Simulation summary

With CCSD(T) with measured sublimation enthalpies and rev-vdW-DF2's formation energy of the solid, we obtain for the reaction Ni(dmap)2(g) + 2 SiH3CH3(g) → NiSi2(s) + CH3N(CH3)CH2C(CH3)O(g) + CH3NCH2(g) + HCHO(g) + C2H2(g) + 5 H2(g) + 2 CH3(g) (dmap: 1-dimethylamino-2-propoxide) a Δ<sub>r</sub>H(298 K) of 7.93 eV.
Calculations on the fourth intermediate in the aqueous cleavage of the Si-N bond of Si(NH2)3-NHSi(OH)3 (a cluster model of silicon nitride) by water (3 further explicit waters, in pure water, associative path; at this point: adduct) with B3LYP-D4/C-PCM yield a length of the Si–N bond to the leaving group of 2.020 Å, an interatomic distance between Si and O in the new bond of 1.593 Å and a new bond–leaving group bond angle of 94 degrees.